Compound; Symmetry; Case; Functional; Remark; Result
Al₂Cu₂TeSeS₂; P1; -; r2SCAN+D3(BJ)-ATM; -; mean atomic volume 21 Å³ per atom
Sn₂ZnMgAs₄; I4̄; under biaxial strain of +2% in the (100) plane; LDA; -; mean atomic volume 26 Å³ per atom
Ru₃CoMo₄W₂; Amm2; -; r2SCAN+rVV10; -; net magnetic moment μ 0.3 Bohr magnetons per atom
ZnLiSb; F4̄3m; -; LDA; -; lowest ω_opt(Γ) (< 0 if imaginary) 159.5 cm-1
KCdSbI5Br; P1; -; optB88-vdW; -; E_f -1.1 eV atom⁻¹
AlInN₂; Pmn2₁; -; r2SCAN+D3(BJ)+SOC; -; mean atomic volume 13 Å³ per atom
ZrY₂MgN₄; I4̄2m; -; mBEEF; -; E_f -1.6 eV atom⁻¹
Al₂Li₂SSe₃; C2; -; r2SCAN+D3(BJ)-ATM; -; "average high-frequency dielectric constant 4.436; mean long-wavelength refractive index 2.106"
InZr₂N; R3̄m; -; rev-vdW-DF2; -; "DOS within ~0.2 eV of E_F 0.439 states/eV per atom; mean Fermi speed 3.757 10⁵ m/s"
Y₄AsBi₃; Cmmm; -; rev-vdW-DF2; doubtful: it includes the strain energy of another functional's geometry; E_f -1.1 eV atom⁻¹
KRbLi2Cd2O4; Cm; -; PBEsol; -; m_e* 0.28 m_0
Ti₄S₂Se₅Te; P3m1; -; rVV10; -; "DOS within ~0.4 eV of E_F 0.455 states/eV per atom; Hill-averaged shear modulus G_H 22.08 GPa; polycrystalline Young's modulus (Hill) 55.29 GPa; stiffness matrix element C11 104.7 GPa; stiffness matrix element C12 27.07 GPa; stiffness matrix element C13 15.85 GPa"